Simulation summary

Within a learned potential (on structures that it relaxed and DFT didn't), YbAlV2O8 (space group C2/m) (ion: H, by: interstitial, directions: 1) is found to have a hydrogen interstitial migration energy along the most favorable pathway (machine-learning potential) of 0.25 eV.
baryte (BaSO4) (ion: H, by: interstitial, directions: 1) was studied in a learned potential (on structures that it relaxed and DFT didn't), where its hydrogen interstitial migration energy along the most favorable pathway (machine-learning potential) equals 0.30 eV.